Computed values

Fr2KBiH2F4 (#139) was studied in DFT (PBEsol), where its electron effective mass m* equals 0.71 m_0.
Within r2SCAN meta-GGA, Pb4O2F2IBr (#35) is found to have an electron effective mass m* of 0.34 m_0.
Within DFT (PBEsol), ordered CdGe0.5Si0.5As0.5P1.5 (#1) (remark: doubtful) is found to have an electron effective mass m* of 0.10 m_0.
Within DFT (PBEsol), K2CdGeSe4 (I-42m) is found to have an electron effective mass m* of 0.44 m_0.
Within r2SCAN meta-GGA, ordered Sn0.75Ge0.25S (#6) is found to have an electron effective mass m* of 0.31 m_0.
TaIrSi (#216) was studied in mBJ, where its electron effective mass m* equals 0.27 m_0.
GeHfO3 (#11) was studied in TPSS (remark: doubtful), where its electron effective mass m* equals 0.97 m_0.
Within r2SCAN meta-GGA, ordered Mg0.5Zn0.5Se0.75Te0.25 (#8) is found to have an electron effective mass m* of 0.17 m_0.
Within r2SCAN meta-GGA, Fr2Se3 (#36) is found to have an electron effective mass m* of 0.53 m_0.
Within AM05, KAgZnS2 (P2/c) is found to have an electron effective mass m* of 0.36 m_0.
K2HfI6 (R-3) was studied in r²SCAN+D3(BJ) (remark: doubtful), where its electron effective mass m* equals 1.31 m_0.
Within PBEsol+D3(BJ), Be3Cd2STe4 (Cm) is found to have an electron effective mass m* of 0.19 m_0.